Computed values

1. tetragonal Y2CoIn8 (P4/mmm), (111) surface: DFT (r2SCAN) work function φ 3.79 eV
2. cubic MnN (F-43m), (110) surface: DFT (r2SCAN) work function φ 4.51 eV
3. tetragonal Fe3CoAl4 (P4/mmm), (104) surface: DFT (r2SCAN) work function φ 4.59 eV
4. monoclinic Co3PtTe8 (C2/m), (20-1) surface, spin polarisation off: r²SCAN+rVV10 work function φ 5.06 eV
5. B2 HfRh, (210) surface: DFT (r2SCAN) work function φ 3.80 eV
6. Ta3P (P42/n), (210) surface: DFT (r2SCAN) work function φ 3.64 eV
7. orthorhombic Sc3InO2 (Pmmn), (101) surface: DFT (r2SCAN) work function φ 3.51 eV
8. Zr5Al3C (P63/mcm), (11-22) surface: DFT (r2SCAN) work function φ 3.62 eV
9. orthorhombic ErNiSn (Pnma), (100) surface, spin polarisation off: DFT (r2SCAN) work function φ 2.73 eV
10. L10 MnGa, (100) surface: r²SCAN+rVV10 work function φ 4.07 eV
11. tetragonal Pd8Sn2Ge (P4/mmm), (113) surface: DFT (r2SCAN) work function φ 4.72 eV
12. cubic Hf6In2N (Fm-3m), (211) surface: DFT (r2SCAN) work function φ 3.82 eV